| Compound | Case | observed | Theory | Conduction-band effective mass [m_e] |
|---|---|---|---|---|
| zinc-blende gallium arsenide | (110) biaxial strain, ε = -1% | unstrained GaAs (zinc blende, F-43m): electron mass = 0.067 m_e (0 K) | PW91 | 0.03 |